* amorphous oxide with a metal composition of In:Ga:Zn = 2:3:1, Ga atom (with a share of the trapped electrons; neighbours O at 1.85, 1.95 and 2.01 Å; nearest metal In at 2.55 Å; 2.34 Å from the defect) at an O vacancy holding one H (charge -1; as H on metal; the missing O was bonded to 2 In, 1 Ga and 1 Zn; nearest metals In at 1.7 Å, Zn at 2.2 Å, Ga at 2.3 Å, In at 3.1 Å and Ga at 3.4 Å): DFT (r2SCAN) (remark: a learned potential made the glass; it may ionize in a larger cell; metals trap two of the electrons, and in HSE06 such forms are almost never as stable as charge +1) gain of s electrons in the atom's sphere (relative to the same atom without the defect) 0.13